Calculated properties

Q: What does DFT (r2SCAN) give for the (001) surface of Zr4PdCd (No. 123)?
A: The surface energy per unit area is 1.33 J/m2.

Task: estimate the DFT (r2SCAN) result for the (001) surface of Ca5Si3 (No. 140).
Answer: surface energy per unit area 0.92 J/m2